DFT (PBEsol) predicts that tetragonal ordered Hf₀.₂₅Zr₀.₇₅O₂ (space group #123) has a lattice parameter a of 3.574 Å, a lattice parameter c of 10.11 Å, a mass per unit volume of 7.457 g cm⁻³ and an average nearest-neighbour interatomic distance of 2.187 Å.
DFT (PBE) predicts that Pb3SeTe2 (space group P-3m1) (at 3 GPa) has a lattice parameter a of 4.462 Å, a lattice parameter c of 10.92 Å, a mass per unit volume of 8.427 g cm⁻³, an average nearest-neighbour interatomic distance of 3.133 Å, a shortest Pb–neighbor distance in the first coordination shell of 3.067 Å and a maximum first-shell bond length around lead of 3.202 Å.